Relaxed structures from a DFT study of these cases, among others:
- the reaction 1/2 Cl2(g) → Cl(surface) on a rearranged form of bare β-Si3N4(0001), after adsorbing 2.7 Cl per nm²
- the reaction Cl(g) → Cl(surface) on a rearranged form of bare β-Si3N4(0001), after adsorbing 2.7 Cl per nm²
- the reaction HCl(g) → Cl(surface) + 1/2 H2(g) on a rearranged form of bare β-Si3N4(0001), after adsorbing 2.7 Cl per nm²
- the reaction 1/2 Cl2(g) → Cl(surface) on a rearranged form of bare β-Si3N4(0001), after adsorbing 4.0 Cl per nm²
- the reaction Cl(g) → Cl(surface) on a rearranged form of bare β-Si3N4(0001), after adsorbing 4.0 Cl per nm²
- the reaction HCl(g) → Cl(surface) + 1/2 H2(g) on a rearranged form of bare β-Si3N4(0001), after adsorbing 4.0 Cl per nm²
- the removal of one surface atom as SiCl4(g) on a rearranged form of bare β-Si3N4(0001), after adsorbing 4.0 Cl per nm²
- the reaction 1/2 Cl2(g) → Cl(surface) on a rearranged form of bare β-Si3N4(0001), after adsorbing 5.3 Cl per nm²

They can include metastable forms and reference structures, such as a clean host or a free molecule. Learned potentials proposed many of the starting structures, and made any amorphous part.

The surface at one coverage (Cl8H18N60Si45, net moment 2 μB), relaxed in r2SCAN+rVV10 with the first 60 atoms held:
131
Lattice="13.1581 0 0 -6.5791 11.3953 0 0 0 27" pbc="T T F"
H 10.907 0.976 2
H 6.859 1.361 2
H 1.971 1.461 2
H 4.328 4.775 2
H 0.28 5.159 2
H 8.55 5.26 2
H -2.251 8.573 2
H 6.859 8.958 2
H 1.971 9.058 2
H 4.546 1.866 2.36
H -0.657 2.727 2.36
H 9.269 3.005 2.359
H -2.033 5.664 2.36
H 5.922 6.525 2.36
H 2.689 6.803 2.359
H 4.546 9.463 2.36
H -0.657 10.323 2.36
H -3.89 10.602 2.359
N 8.772 0 3.197
Si 10.487 0.212 3.197
Si 7.731 1.379 3.197
Si 1.52 2.207 3.197
N -0.203 2.392 3.197
N 4.609 2.426 3.197
N 8.752 2.779 3.197
N 2.193 3.798 3.197
Si 3.908 4.011 3.197
Si 1.152 5.177 3.197
Si 8.099 6.006 3.197
N -1.97 6.225 3.197
N 6.376 6.191 3.197
N 2.173 6.577 3.197
N -4.386 7.597 3.197
Si -2.672 7.809 3.197
Si 7.731 8.975 3.197
Si 1.52 9.804 3.197
N -0.203 9.989 3.197
N 4.609 10.023 3.197
N -4.406 10.375 3.197
N 4.386 0 4.649
N 10.985 1.02 4.649
N 1.97 1.372 4.649
N 6.783 1.406 4.649
Si 5.059 1.591 4.649
Si -1.152 2.42 4.649
Si 9.251 3.586 4.649
N -2.193 3.799 4.649
N 4.406 4.818 4.649
N 0.203 5.205 4.649
N 8.549 5.171 4.649
Si -1.52 5.389 4.649
Si 5.427 6.218 4.649
Si 2.672 7.384 4.649
N 4.386 7.597 4.649
N -2.173 8.617 4.649
N 1.97 8.969 4.649
N 6.782 9.003 4.649
Si 5.059 9.188 4.649
Si -1.152 10.017 4.649
Si -3.908 11.183 4.649
Si 1.516 2.255 6.024
N -0.188 2.449 6.045
Si 8.08 5.997 6.049
N 6.395 6.202 6.043
N -0.19 10.007 6.048
Si 10.504 0.231 6.132
N 4.596 2.449 6.065
N 8.8 2.724 6.101
Si 3.955 4.056 6.146
N -1.971 6.215 6.091
N 2.221 6.565 6.091
Si 1.522 9.789 6.108
N 4.612 10.039 6.068
N -4.384 10.349 6.129
N 8.763 0.014 6.21
Si 7.673 1.371 6.169
N 2.198 3.845 6.245
Si 1.122 5.24 6.152
Si -2.619 7.834 6.155
Si 7.676 9.004 6.187
N 8.775 7.589 6.291
N 2.03 1.366 7.362
Si 9.442 3.617 7.377
N 8.618 5.065 7.406
Si 2.763 7.377 7.544
N 2.027 8.914 7.49
Si -3.845 11.225 7.531
N 4.435 0.002 7.601
N 11.071 1.095 7.565
N 6.689 1.554 7.636
Si 4.92 1.659 7.583
Si -0.951 2.406 7.6
N 4.575 4.861 7.604
N 0.149 5.348 7.635
Si -1.587 5.453 7.628
Si 5.6 6.279 7.588
N 4.475 7.582 7.624
N -2.037 8.663 7.604
N 6.699 9.113 7.645
Si 4.935 9.255 7.6
Si -1.003 10.075 7.585
N -2.074 3.766 7.728
Si 2.094 2.546 8.639
Si 8.723 6.348 8.573
N 0.366 2.372 8.718
N 6.929 6.546 8.693
N 0.21 10.338 8.738
N 3.932 2.463 8.768
N -2.619 6.259 8.771
N 4.039 10.051 8.796
Si 10.502 0.31 9.022
Si 7.166 0.566 9.022
N 2.232 6.661 8.993
Si 2.074 9.908 8.952
Si 3.979 4.145 9.075
Si 1.12 5.391 9.102
Si -2.611 7.963 9.092
Si 7.193 8.235 9.084
N 8.814 0.293 9.212
N 8.832 3.121 9.209
N 2.258 4.136 9.275
N -4.306 7.931 9.274
Cl -4.426 10.829 9.475
N 8.666 3.288 10.281
Cl 11.368 1.211 10.642
Cl 6.302 1.394 10.686
Cl 4.97 4.866 10.682
Cl -0.135 5.437 10.693
Cl -1.656 8.662 10.713
Cl 6.253 8.848 10.761
Cl 1.961 8.951 10.773

The surface at one coverage (Cl14H18N60Si45), relaxed in r2SCAN+rVV10 with the first 60 atoms held:
137
Lattice="13.1581 0 0 -6.5791 11.3953 0 0 0 27" pbc="T T F"
H 10.907 0.976 2
H 6.859 1.361 2
H 1.971 1.461 2
H 4.328 4.775 2
H 0.28 5.159 2
H 8.55 5.26 2
H -2.251 8.573 2
H 6.859 8.958 2
H 1.971 9.058 2
H 4.546 1.866 2.36
H -0.657 2.727 2.36
H 9.269 3.005 2.359
H -2.033 5.664 2.36
H 5.922 6.525 2.36
H 2.689 6.803 2.359
H 4.546 9.463 2.36
H -0.657 10.323 2.36
H -3.89 10.602 2.359
N 8.772 0 3.197
Si 10.487 0.212 3.197
Si 7.731 1.379 3.197
Si 1.52 2.207 3.197
N -0.203 2.392 3.197
N 4.609 2.426 3.197
N 8.752 2.779 3.197
N 2.193 3.798 3.197
Si 3.908 4.011 3.197
Si 1.152 5.177 3.197
Si 8.099 6.006 3.197
N -1.97 6.225 3.197
N 6.376 6.191 3.197
N 2.173 6.577 3.197
N -4.386 7.597 3.197
Si -2.672 7.809 3.197
Si 7.731 8.975 3.197
Si 1.52 9.804 3.197
N -0.203 9.989 3.197
N 4.609 10.023 3.197
N -4.406 10.375 3.197
N 4.386 0 4.649
N 10.985 1.02 4.649
N 1.97 1.372 4.649
N 6.783 1.406 4.649
Si 5.059 1.591 4.649
Si -1.152 2.42 4.649
Si 9.251 3.586 4.649
N -2.193 3.799 4.649
N 4.406 4.818 4.649
N 0.203 5.205 4.649
N 8.549 5.171 4.649
Si -1.52 5.389 4.649
Si 5.427 6.218 4.649
Si 2.672 7.384 4.649
N 4.386 7.597 4.649
N -2.173 8.617 4.649
N 1.97 8.969 4.649
N 6.782 9.003 4.649
Si 5.059 9.188 4.649
Si -1.152 10.017 4.649
Si -3.908 11.183 4.649
N 8.754 0.029 6.04
N 2.149 3.795 5.991
Si 3.818 3.996 6.03
N 8.758 7.542 6.047
Si 10.442 0.216 6.084
Si 7.704 1.371 6.131
Si 1.516 2.224 6.089
N -0.203 2.387 6.084
N 4.614 2.474 6.097
N 8.725 2.802 6.142
Si 1.175 5.187 6.075
Si 8.058 5.974 6.142
N 6.33 6.141 6.128
N 2.146 6.627 6.081
Si -2.704 7.72 6.051
Si 7.756 8.948 6.104
Si 1.535 9.849 6.058
N -0.198 9.979 6.134
N 4.612 10.033 6.091
N -4.378 10.365 6.103
N -1.881 6.205 6.159
N 4.009 5.047 7.343
N 6.622 1.038 7.422
N 10.808 1.12 7.471
N 2.085 1.487 7.506
Si -1.156 2.38 7.506
Si 5.34 6.149 7.549
Si 2.71 7.509 7.465
N 6.811 8.854 7.52
N 2.172 9.145 7.46
Si 5.099 9.209 7.532
Si -3.896 11.228 7.54
Si 5.033 1.705 7.584
Si 9.314 3.608 7.58
N -2.113 3.807 7.648
N 0.381 5.093 7.602
N 8.528 5.177 7.601
Si -1.337 5.35 7.624
Si -0.62 10.797 7.638
N 4.419 7.624 7.723
N 4.369 0.09 7.775
Cl -2.481 8.636 7.873
N 3.209 4.907 8.603
N 1.694 7.191 8.834
N -0.395 1.657 8.894
N 6.027 5.246 8.861
Si 1.53 5.514 8.897
N 5.317 10.299 8.886
N -4.971 10.904 8.875
Si 11.396 0.526 8.977
Si 1.236 1.214 8.994
N 4.858 2.682 8.997
Si 1.424 8.901 8.999
Si 6.985 9.738 9.001
N 8.591 3.231 9.125
Si 7.685 4.797 9.095
N -1.478 6.218 9.067
N -0.02 9.889 9.071
Si 4.613 4.338 9.443
N -2.307 6.616 9.849
N 10.249 1.031 10.178
Cl 5.596 1.766 10.286
Si 9.465 2.585 10.477
Cl 2.652 9.443 10.53
N -2.954 7.085 10.645
Cl 2.115 1.837 10.709
Cl 0.981 4.837 10.7
Cl 7.179 8.632 10.678
Si -0.669 9.859 10.691
Cl -2.655 10.137 10.798
Cl 7.956 5.476 10.991
Cl -2.166 3.82 11.068
Cl 4.435 4.554 11.444
Cl -0.197 8.019 11.456
Cl 11.05 0.514 11.664
Cl 8.339 2.404 12.148
Cl 0.147 11.12 12.055

The surface at one coverage (Cl14H18N60Si45), relaxed in r2SCAN+rVV10 with the first 60 atoms held:
137
Lattice="13.1581 0 0 -6.5791 11.3953 0 0 0 27" pbc="T T F"
H 10.907 0.976 2
H 6.859 1.361 2
H 1.971 1.461 2
H 4.328 4.775 2
H 0.28 5.159 2
H 8.55 5.26 2
H -2.251 8.573 2
H 6.859 8.958 2
H 1.971 9.058 2
H 4.546 1.866 2.36
H -0.657 2.727 2.36
H 9.269 3.005 2.359
H -2.033 5.664 2.36
H 5.922 6.525 2.36
H 2.689 6.803 2.359
H 4.546 9.463 2.36
H -0.657 10.323 2.36
H -3.89 10.602 2.359
N 8.772 0 3.197
Si 10.487 0.212 3.197
Si 7.731 1.379 3.197
Si 1.52 2.207 3.197
N -0.203 2.392 3.197
N 4.609 2.426 3.197
N 8.752 2.779 3.197
N 2.193 3.798 3.197
Si 3.908 4.011 3.197
Si 1.152 5.177 3.197
Si 8.099 6.006 3.197
N -1.97 6.225 3.197
N 6.376 6.191 3.197
N 2.173 6.577 3.197
N -4.386 7.597 3.197
Si -2.672 7.809 3.197
Si 7.731 8.975 3.197
Si 1.52 9.804 3.197
N -0.203 9.989 3.197
N 4.609 10.023 3.197
N -4.406 10.375 3.197
N 4.386 0 4.649
N 10.985 1.02 4.649
N 1.97 1.372 4.649
N 6.783 1.406 4.649
Si 5.059 1.591 4.649
Si -1.152 2.42 4.649
Si 9.251 3.586 4.649
N -2.193 3.799 4.649
N 4.406 4.818 4.649
N 0.203 5.205 4.649
N 8.549 5.171 4.649
Si -1.52 5.389 4.649
Si 5.427 6.218 4.649
Si 2.672 7.384 4.649
N 4.386 7.597 4.649
N -2.173 8.617 4.649
N 1.97 8.969 4.649
N 6.782 9.003 4.649
Si 5.059 9.188 4.649
Si -1.152 10.017 4.649
Si -3.908 11.183 4.649
N -0.187 2.396 5.999
Si 10.529 0.255 6.139
Si 1.514 2.187 6.088
N 4.628 2.443 6.06
N 8.747 2.782 6.114
Si 3.969 4.027 6.136
Si 1.17 5.085 6.116
Si 8.095 6.035 6.096
N 6.391 6.221 6.064
N 2.153 6.531 6.09
Si -2.63 7.834 6.148
Si 7.694 9.004 6.146
Si 1.52 9.823 6.096
N -0.197 10.011 6.051
N 4.606 10.052 6.061
N -4.395 10.369 6.11
N 8.774 0.048 6.21
Si 7.664 1.392 6.172
N 2.264 3.766 6.183
N -1.895 6.227 6.154
N -4.374 7.615 6.182
Si 9.342 3.667 7.418
N 1.875 1.325 7.518
Si -0.976 2.56 7.521
N 0.202 4.749 7.539
Si 2.685 7.4 7.481
N 2.004 8.94 7.472
Si -3.882 11.229 7.522
N 4.408 -0.001 7.588
N 11.136 1.13 7.585
N 6.666 1.538 7.648
Si 4.896 1.637 7.561
N 4.57 4.879 7.603
N 8.558 5.145 7.574
Si -1.417 5.369 7.61
Si 5.51 6.344 7.559
N 4.377 7.614 7.58
N -2.095 8.652 7.598
N 6.69 9.085 7.588
Si 4.921 9.267 7.583
Si -1.037 10.052 7.58
N -2.182 3.81 7.682
N 0.384 3.429 8.307
N 3.866 2.509 8.671
N 0.173 10.29 8.737
Si 1.953 2.554 8.823
N 6.634 6.622 8.809
N 4.056 10.058 8.799
Si 2.054 9.898 8.95
Si 10.495 0.319 9.003
Si 7.127 0.513 9.008
N 8.825 2.89 9.049
Si 8.216 6.04 9.018
N -1.827 6.326 8.976
Si 7.261 8.27 9.011
Si 4.256 4.08 9.085
Cl 1.961 6.505 9.145
N -4.284 7.614 9.113
Si -2.592 7.896 9.082
N 8.79 0.259 9.16
Cl -4.3 10.425 9.347
N 2.628 4.054 9.93
N 8.753 2.726 10.136
Cl -1.219 5.549 10.402
Cl 1.297 1.61 10.526
Cl 11.295 1.27 10.626
Cl 5.54 4.423 10.593
Cl 6.218 1.227 10.698
Cl -1.873 8.762 10.759
Cl 6.473 8.963 10.756
Cl 1.971 9.098 10.848
Cl 8.634 5.272 10.868
N 2.203 4.315 11.042
Cl 4.036 6.762 12.381
Si 2.707 5.245 12.457
Cl 0.944 6.004 13.082
Cl 3.358 3.756 13.656

The surface at one coverage (Cl18H18N60Si45), relaxed in r2SCAN+rVV10 with the first 60 atoms held:
141
Lattice="13.1581 0 0 -6.5791 11.3953 0 0 0 27" pbc="T T F"
H 10.907 0.976 2
H 6.859 1.361 2
H 1.971 1.461 2
H 4.328 4.775 2
H 0.28 5.159 2
H 8.55 5.26 2
H -2.251 8.573 2
H 6.859 8.958 2
H 1.971 9.058 2
H 4.546 1.866 2.36
H -0.657 2.727 2.36
H 9.269 3.005 2.359
H -2.033 5.664 2.36
H 5.922 6.525 2.36
H 2.689 6.803 2.359
H 4.546 9.463 2.36
H -0.657 10.323 2.36
H -3.89 10.602 2.359
N 8.772 0 3.197
Si 10.487 0.212 3.197
Si 7.731 1.379 3.197
Si 1.52 2.207 3.197
N -0.203 2.392 3.197
N 4.609 2.426 3.197
N 8.752 2.779 3.197
N 2.193 3.798 3.197
Si 3.908 4.011 3.197
Si 1.152 5.177 3.197
Si 8.099 6.006 3.197
N -1.97 6.225 3.197
N 6.376 6.191 3.197
N 2.173 6.577 3.197
N -4.386 7.597 3.197
Si -2.672 7.809 3.197
Si 7.731 8.975 3.197
Si 1.52 9.804 3.197
N -0.203 9.989 3.197
N 4.609 10.023 3.197
N -4.406 10.375 3.197
N 4.386 0 4.649
N 10.985 1.02 4.649
N 1.97 1.372 4.649
N 6.783 1.406 4.649
Si 5.059 1.591 4.649
Si -1.152 2.42 4.649
Si 9.251 3.586 4.649
N -2.193 3.799 4.649
N 4.406 4.818 4.649
N 0.203 5.205 4.649
N 8.549 5.171 4.649
Si -1.52 5.389 4.649
Si 5.427 6.218 4.649
Si 2.672 7.384 4.649
N 4.386 7.597 4.649
N -2.173 8.617 4.649
N 1.97 8.969 4.649
N 6.782 9.003 4.649
Si 5.059 9.188 4.649
Si -1.152 10.017 4.649
Si -3.908 11.183 4.649
N 8.772 2.719 6.009
N 2.188 6.521 6.009
N -4.384 10.323 6.015
N 8.729 0.003 6.106
Si 10.434 0.242 6.094
Si 7.722 1.371 6.071
Si 1.577 2.198 6.128
N -0.162 2.326 6.123
N 4.537 2.434 6.105
N 2.153 3.805 6.099
Si 3.857 4.044 6.091
Si 1.145 5.17 6.071
Si 8.161 5.998 6.127
N 6.422 6.137 6.103
N -2.032 6.228 6.119
N 8.738 7.605 6.108
Si -2.714 7.843 6.099
Si 7.728 8.972 6.073
Si 1.575 9.791 6.128
N -0.161 9.934 6.105
N 4.535 10.026 6.113
N 10.69 1.304 7.403
N 4.125 5.114 7.392
N -2.448 8.915 7.4
N 2.371 1.509 7.524
Si 9.657 2.704 7.474
N 8.951 5.288 7.52
Si 3.078 6.504 7.473
N 2.357 9.074 7.519
Si -3.496 10.305 7.481
Si 4.167 1.576 7.589
N 6.795 1.597 7.563
Si -1.062 2.288 7.6
Si -2.418 5.353 7.594
N 0.238 5.355 7.584
Si 5.518 6.122 7.57
Si 4.142 9.158 7.588
N 6.82 9.188 7.578
Si -1.056 9.926 7.578
N -2.12 3.682 7.804
N 4.455 7.493 7.789
N -2.123 11.301 7.798
N 7.085 2.387 8.498
N 0.53 6.11 8.543
N 7.104 9.962 8.524
N 8.318 2.982 8.605
N 1.753 6.757 8.618
N -4.816 10.576 8.627
N -0.06 1.701 8.845
N 6.559 5.623 8.805
N -0.013 9.424 8.813
Si 1.509 0.936 8.896
Si 8.056 4.731 8.889
Si 1.47 8.501 8.89
Cl 4.397 2.664 9.288
Cl -2.191 6.428 9.309
Cl 4.373 10.201 9.311
Si -0.009 1.976 10.545
Si 6.633 6.009 10.475
Si 0.099 9.834 10.477
N 1.625 1.371 10.586
N 8.104 5.097 10.597
N 1.523 8.849 10.601
Cl 7.12 0.374 10.843
Cl 6.975 7.949 10.904
Cl -0.319 3.91 10.989
Cl 4.989 5.36 11.448
Cl -1.559 9.272 11.481
Cl 11.961 0.782 11.672
Cl 9.531 2.79 11.954
Si 2.321 0.966 12.097
Si 8.885 4.696 12.056
Si 2.136 8.282 12.087
Cl 4.303 1.282 12.251
Cl 1.776 6.297 12.298
Cl 4.101 8.648 12.347
Cl -2.743 5.937 12.539
Cl -4.635 10.426 12.583
Cl 1.452 2.158 13.505
Cl 7.56 4.857 13.589
Cl 1.165 9.272 13.578
